Simulation summary

YFe₅ (P6/mmm, no. 191) by GGA-PBE => mass density 7.17 g/cm^3, formation energy with respect to competing phases -3 meV per atom, cohesive energy (E_coh) 4.84 eV per atom, Fermi-level density of states 0.91 per eV per atom
Ag₂ZnSnS₄ (silver zinc tin sulfide) (I4̄2m, no. 121), treated as non-magnetic by r2SCAN meta-GGA => mass density 4.78 g/cm^3, cohesive energy (E_coh) 3.27 eV per atom; vs measured: Ag2ZnSnS4 (pirquitasite, I-4): density = 4.822 g/cm³ (calculated from X-ray cell, X-ray diffraction)
Na₃Be₃SiAs₂ (P6̄m2, no. 187) by r2SCAN meta-GGA => mass density 2.66 g/cm^3, cohesive energy (E_coh) 3.04 eV per atom, Fermi-level density of states 0.18 per eV per atom
Tl₃Mo₂Cl₉ (R3m, no. 160) by r2SCAN+U => mass density 4.78 g/cm^3